Simulation summary

In the lab, SnO (P4/nmm) shows a density of 6.45 g/cm³ (given as specific gravity) and a bulk modulus of 35 GPa. r²SCAN gives SnO [P212121] a shear modulus of elasticity of 15.0 GPa, a Young's modulus E of 37.4 GPa, a ν of 0.25, a ρ of 5.69 g/cc, a bulk modulus (K) of 24.2 GPa and an A^U of 1.1. r2SCAN+U predicts that Li<sub>3</sub>V<sub>5</sub>O<sub>10</sub> [P-1, No. 2] has an energy above hull (E<sub>hull</sub>) of 57 meV per atom and a ρ of 3.99 g/cc. r²SCAN predicts that SrY<sub>2</sub>Ir<sub>2</sub> [I4/mmm, No. 139] has a N(E<sub>F</sub>) with SOC of 0.33 per eV per atom. r²SCAN predicts that Cu<sub>4</sub>Au<sub>5</sub> [I4/mmm, No. 139] has a bulk modulus B<sub>0</sub> of 156 GPa. Experiment gives KGaSiO4 (phase not stated) a refractive index of 1.579 (at 589 nm, greatest principal value). r2SCAN shifted to the HSE06 gap predicts that KGaSiO<sub>4</sub> [P31c, No. 159] has a n<sub>∞</sub> of 1.57, a high-frequency dielectric constant ε<sub>∞</sub> of 2.45, an index of refraction at 589 nm of 1.58, a long-wavelength birefringence of 0.016, a refractive-index anisotropy at 589 nm of 0.017 and an Abbe's number of 66. Measurements on Fe3Al (Fm-3m) find a bulk modulus of 136 GPa (298 K, isothermal). r²SCAN predicts that Fe<sub>3</sub>Al [P4/mmm, No. 123] has a bulk modulus B<sub>0</sub> of 151 GPa. r2SCAN+rVV10 gives PbInBr<sub>2</sub>Cl [Cmcm, No. 63] a conduction-band effective mass along a of 0.25 mₑ, an electron mass parallel to the b-axis of 0.47 mₑ and an electron effective mass along [001] of 2.1 mₑ. r2SCAN+rVV10 gives TlAg<sub>2</sub>ICl<sub>6</sub> [P1, No. 1] an I 5p-band center vs. VBM (occupied states) of -2.32 eV, a chlorine 3p occupation number per atom of 5.4 and a Cl 3p-band center vs. VBM (occupied states) of -2.62 eV. r2SCAN+rVV10 gives C<sub>12</sub>H<sub>13</sub>ClN<sub>2</sub>O<sub>3</sub> [P2<sub>1</sub>, No. 4] a ΔH<sub>f</sub> of -0.1 eV per atom. r²SCAN gives LaAg<sub>8</sub>Sn<sub>3</sub> [P3m1, No. 156] a bare intraband plasma frequency ħω_p of 3.49 eV, a minimum principal-axis bare plasma energy ħω_p,min of 3.19 eV, a lowest bulk plasmon energy of 9.96 eV, a −ε′/ε″ (633 nm) of 0.82, a fraction of incident sunlight absorbed by an opaque specimen of 29 % and a luminous transmittance of a 10 nm thick film of 21 %. r2SCAN+rVV10 predicts that La<sub>12</sub>Co<sub>5</sub>S [C2/m, No. 12] has a shortest La–Co distance of 2.48 Å and a shortest La–S distance of 2.85 Å. r²SCAN gives K<sub>2</sub>CuFe(CN)<sub>6</sub> [C2/m, No. 12] an electron mass parallel to the b-axis of 7.6 mₑ.